First-principles data

With MACE-MPA-0 (machine-learned potential), we obtain for triclinic Si3CO8 (No. 1) a lowest optical phonon at the zone centre (negative if imaginary) of 95.81 cm⁻¹.

With r2SCAN+D3(BJ), we obtain for antifluorite Li2Te a hole mass (harmonic mean over directions) of 0.488 m_e, a shear modulus (Hill average) of 20.46 GPa, a Young's modulus (Hill average) of 49.49 GPa, an elastic constant C11 of 50.62 GPa and an elastic constant C12 of 17.30 GPa.

With GGA-PBE, we obtain for MgSnSiO5 (Amm2) (+1.6% uniaxial strain along [001]) an energy relative to the unstrained cell of 1.720 meV/atom and a uniaxial stress, positive in tension of 2.971 GPa.

Calculations on beta-quartz GeO2 with GGA-PBE yield a density of 3.435 g/cm³, a mean distance to the nearest neighbour of 1.753 Å, a lattice constant a of 5.428 Å, a lattice constant c of 5.947 Å and a mean distance from the Ge site to its 4 nearest neighbours of 1.753 Å. Experimentally, GeO2 (phase not stated) has a density of 4.228 g/cm³ (298 K).

Calculations on tetragonal Sn2ZnO3 (No. 129) (at 0.5 GPa) with r2SCAN+D3(BJ) yield a lattice constant a of 3.856 Å, a lattice constant c of 13.36 Å, a density of 5.862 g/cm³, a mean distance to the nearest neighbour of 2.148 Å, a shortest distance from Zn to its first shell of neighbours of 1.980 Å and a longest distance from Zn to its first shell of neighbours of 1.980 Å.

Calculations on trigonal Ti2CrN3 (No. 164) with GGA-PBEsol yield a magnetic moment of 0.32 μB/atom.

With r²SCAN, we obtain for a sheet of ordered Hf0.4Zr0.6S2 a theoretical smallest direct gap of 1.595 eV.

Calculations on VCoSi (F-43m) (+1% uniaxial strain along [001]) with AM05 yield a lowest optical phonon at the zone centre (negative if imaginary) of 309.1 cm⁻¹.

With SCAN, we obtain for YLuAl2O6 (P-3m1) (+2.4% uniaxial strain along [0001]) a hole mass (harmonic mean over directions) of 1.309 m_e, an energy relative to the unstrained cell of 3.194 meV/atom and a uniaxial stress, positive in tension of 4.172 GPa.

With r2SCAN+rVV10, we obtain for rhombohedral MgCdGe2O4 (No. 160) a theoretical band gap of 0.44 eV.

With r²SCAN, we obtain for orthorhombic HfWO5 (No. 31) ((100) biaxial strain, ε = -1%) a longest distance from Hf to its first shell of neighbours of 2.096 Å and a strain normal to the (100) plane of 0.642 %.

With mBJ, we obtain for monoclinic PbWO5 (No. 6) an electron effective mass of 0.46 m_e.